Simulation summary

SOGGA predicts that W2PdPt5 (C222) has a formation energy from the elements of -0.3 eV/atom.

LDA predicts that an ultrathin sheet of Te2Se (R3m) (4-layer) has a cleavage energy of 0.4 J m⁻².

r²SCAN+D3(BJ) predicts that BiSbSe2Te (P2_1/m) has a formation energy from the elements of -0.3 eV/atom.

HISS predicts that an Ag-on-Mg substitution (Ag_Mg) in Mg4Pd3In (P4/mmm) (1/16 substitution) has a N(E) within ~0.4 eV of EF of 0.263 states/eV per atom.

PBEsol+DMFT gives Zr6PdTe2 (P31m) a maximum PM-phase persistent d-shell moment of 0.000 μB and a largest instantaneous d-shell magnetic moment of 0.889 μB.

HSE predicts that the (100) surface of Au2Cu2SnSb (I4mm) (6.2 Å film) has a theoretical band gap of 0.0 eV.

HSE gives ZnCd5Se3TeS2 (Pm) (remark: doubtful: it includes the strain energy of another functional's geometry) a mixing energy relative to ZnCd5Se3Te3 and ZnCd5Se3S3 in the Pm structure of 12.27 meV atom⁻¹.

GGA-PBEsol predicts that Al substituting for V in NbVO5 (Pnma) (1 in 4) (remark: doubtful: the cell isn't fully relaxed) has a net μ_spin per cell of 1.525 μB and a maximum atom-resolved spin moment of 0.234 μB.

HSE predicts that the (001) surface of FePt2 (I41/amd) (23.0 Å film) (remark: doubtful: the cells may be in different spin or electronic states, so their differences needn't come from the stated change) has a N(E) within ~0.2 eV of EF of 0.350 states/eV per atom, a spin polarization ratio near the Fermi energy of -18.24 % and a maximum atom-resolved spin moment of 3.778 μB.

vdW-DF2 predicts that a Pd-on-vanadium substitution (Pd_V) in Cr3Si-type V3Pt (1/24 substitution) has a N(E) within ~0.4 eV of EF of 1.208 states/eV per atom.

HSE predicts that a Sn-on-In substitution (Sn_In) in Ni6In2N (Fm-3m) (1/8 substitution) has a N(E) within ~0.4 eV of EF of 0.318 states/eV per atom.

TM gives a Sn-on-Ti substitution (Sn_Ti) in Rb2TiF5 (P4/mmm) (1/4 substitution) a N(E) within ~0.4 eV of EF of 0.215 states/eV per atom, a spin polarization ratio near the Fermi energy of 99.27 %, a net μ_spin per cell of 2 μB and a maximum atom-resolved spin moment of 0.685 μB.

rev-vdW-DF2 predicts that W substituting for V in corundum-type V2O3 (R-3c) (1 in 16) has a N(E) within ~0.4 eV of EF of 0.708 states/eV per atom, a spin polarization ratio near the Fermi energy of 46.45 %, a net μ_spin per cell of 19.62 μB and a maximum atom-resolved spin moment of 1.555 μB.

HSE predicts that the neutral Mo vacancy (V_Mo) (site 2 of 4) in TaWMo4P6 (P1) (relative to the pure elements, supercell of 36 atoms) (remark: doubtful: it includes the strain energy of another functional's geometry) has a defect formation energy of 2.2 eV.

r²SCAN+SOC gives InBP2(11-20) surface (P3m1) (film 3.6 angstroms in thickness) a theoretical minimum direct band gap of 1.291 eV.

HSE predicts that SrCaAuAl(110) surface (Amm2) (film 7.8 angstroms in thickness) has a theoretical band gap of 0.0 eV.

SOGGA11-X predicts that a Rh-on-vanadium substitution (Rh_V) (site 2 of 3) in Ba2V3O9 (P2_1) (1/6 substitution) has a theoretical largest spacing between adjacent energy levels near the Fermi level of 4.999 eV, a theoretical E_gap (HOMO-LUMO) of 4.999 eV, a net μ_spin per cell of 2 μB and a maximum atom-resolved spin moment of 1.011 μB.

HSE03 predicts that HfCu2Al(10-10) surface (P6_3/mmc) (film 7.2 angstroms in thickness) has a N(E) within ~0.2 eV of EF of 0.407 states/eV per atom.

HSE predicts that a Ga-on-Zn substitution (Ga_Zn) (6-fold site) in Zn2VO4 (Imma) (1/8 substitution) has a theoretical E_gap (HOMO-LUMO) of 0.000 eV, a net μ_spin per cell of 5 μB and a maximum atom-resolved spin moment of 1.060 μB.

HSE12s predicts that Nb2Si(101) surface (I4/mcm) (film 3.9 angstroms in thickness) (remark: doubtful: it includes the strain energy of another functional's geometry) has a specific surface energy of 2.5 J m⁻².

r²SCAN predicts that neutral interstitial O (O_i) in In2TiO5 (Cmcm) (relative to the pure elements, supercell of 48 atoms) has a defect formation energy of 0.9 eV.

GGA-PBEsol predicts that Hg4ZnSe2Te3(100) surface (Imm2) (film 4.4 angstroms in thickness) has a valence band maximum below the vacuum level of 5.0 eV.

HISS predicts that Cu6InSn(11-20) surface (P-6m2) (film 13.6 angstroms in thickness) (remark: doubtful: it includes the strain energy of another functional's geometry) has a specific surface energy of 1.2 J m⁻².

r²SCAN predicts that trirutile NiTa2O6(100) surface (film 4.7 angstroms in thickness) has a specific surface energy of 1.3 J m⁻².